Computed values

AM05 gives a (100) slab of Ge₂RhYZn (I4̄m2, No. 119) (film thickness 6.0 Å) (remark: doubtful: it includes the strain energy of another functional's geometry) a surface energy of 1.62 J/m2.

DFT-HSE06 gives an In_{Sc} center in 3R-CuO₂Sc (x_In = 25%) a lattice constant a of 3.247 Å, a lattice constant c of 17.14 Å, a mean distance from the doped site to its 6 nearest neighbours of 2.173 Å and a change in volume per atom of 2.021 %.

DFT-r2SCAN gives a Fe_{Pt} center in Pt₂SnY₂ (P4/mbm, No. 127) (1/12 substitution) (remark: doubtful: it includes the strain energy of another functional's geometry) a substitution energy of 3.81 eV.

DFT-HSE06 gives AlCNbZr (P3̄m1, No. 164) a density of states within about 0.2 eV of the Fermi level of 0.263 states/eV per atom.

rVV10 predicts that a Se_{S} center (4-fold site) in S₄Sc₃ (P1̄, No. 2) (1/16 substitution) (remark: doubtful: it includes the strain energy of another functional's geometry) has a substitution energy of 0.73 eV.

DFT-r2SCAN predicts that a neutral Ca-on-La antisite in CaLa2CoBi (P4/mmm) (30-atom cell) has a mean outward shift of the defect site's first shell of neighbours of 0.244 Å and a largest shift of a host atom of 0.244 Å.

DFT (LDA) predicts that a (100) slab of ordered Cd₀.₅Hg₀.₅S (Pna2₁, No. 33) (film thickness 7.2 Å) has a calculated smallest direct gap of 1.083 eV.

DFT-PBEsol gives AuBiTe (P213) an energy of formation of -0.09 eV/atom.

DFT-HSE06 gives a thin film exposing the (010) face of AgCo₂F₈Ni (film thickness ~10 Å, plane indexed on the ordered lattice, Cl replacing the outermost F atoms) a density of states within about 0.2 eV of the Fermi level of 0.145 states/eV per atom, a spin polarisation near the Fermi level of -100 % and a largest spin moment on one atom of 2.963 μB.

DFT-PBEsol gives F₂H₄HfK₂ (Amm2, No. 38) (remark: doubtful) a mean electron mass of 1.87 m_e.

SevenNet-0 (machine-learned potential) predicts that a neutral V_{S} center (site 2 of 3) in Cd₂Pb₂S₃Te (P1, No. 1) (32-atom simulation cell, with respect to the elemental phases) has a defect formation energy of 1.12 eV.

DFT (LDA) predicts that a (100) slab of Cl₅NiRb₂ (I4mm, No. 107) (film thickness 10.5 Å) has a largest spin moment on one atom of 0.644 μB.